According to r²SCAN+rVV10, strontium cadmium arsenide (Sr2CdAs2) (space group Cmc2_1) (at 600 K) has a median free path (heat carriers) of 16 nm, a median speed (heat carriers) of 2.0 km/s and a median lifetime (heat carriers) of 6.3 ps.

According to r²SCAN+U, BaSrNiWO6 (space group F-43m) (at 300 K) has a median free path (heat carriers) of 2.4 nm, a median speed (heat carriers) of 2.4 km/s and a median lifetime (heat carriers) of 1.2 ps.

At the r²SCAN+U level, BaLaBiNiO6 (space group P1) (at 300 K) shows a median free path (heat carriers) of 42 nm, a median speed (heat carriers) of 2.6 km/s and a median lifetime (heat carriers) of 13 ps.

According to r2SCAN meta-GGA, Tm2Sn2O7 (space group Fd-3m) (at 300 K) has a median free path (heat carriers) of 23 nm, a median speed (heat carriers) of 3.2 km/s and a median lifetime (heat carriers) of 6.8 ps.

According to r2SCAN meta-GGA, RhVO4 (space group Cmcm) (at 300 K) has a median free path (heat carriers) of 130 nm, a median speed (heat carriers) of 3.4 km/s and a median lifetime (heat carriers) of 36 ps.

According to r2SCAN meta-GGA, Y2CuGe4O12 (space group P-1) (at 300 K) has a median free path (heat carriers) of 25 nm, a median speed (heat carriers) of 2.9 km/s and a median lifetime (heat carriers) of 7.5 ps.

At the r2SCAN meta-GGA level, GeSiO4 (space group P3_121) (at 300 K) shows a median free path (heat carriers) of 43 nm, a median speed (heat carriers) of 3.1 km/s and a median lifetime (heat carriers) of 13 ps.

At the r2SCAN meta-GGA level, HfNiGe (space group F-43m) (at 600 K) shows a median free path (heat carriers) of 55 nm, a median speed (heat carriers) of 2.8 km/s and a median lifetime (heat carriers) of 17 ps.

At the r2SCAN meta-GGA level, Ta (space group P-421m) (at 600 K) shows a median free path (heat carriers) of 18 nm, a median speed (heat carriers) of 1.9 km/s and a median lifetime (heat carriers) of 9.2 ps.

According to r2SCAN meta-GGA, lutetium yttrium oxide (LuY3O6) (space group C2) (at 300 K) has a median free path (heat carriers) of 140 nm, a median speed (heat carriers) of 3.1 km/s and a median lifetime (heat carriers) of 38 ps.

At the r²SCAN+U level, BaCo2(AsO4)2 (space group R-3) (at 300 K) shows a median free path (heat carriers) of 14 nm, a median speed (heat carriers) of 2.4 km/s and a median lifetime (heat carriers) of 6.3 ps.

According to r2SCAN meta-GGA, titanium platinum aluminum antimonide (Ti2Pt2AlSb) (space group I-42d) (at 300 K) has a median free path (heat carriers) of 160 nm, a median speed (heat carriers) of 2.5 km/s and a median lifetime (heat carriers) of 50 ps.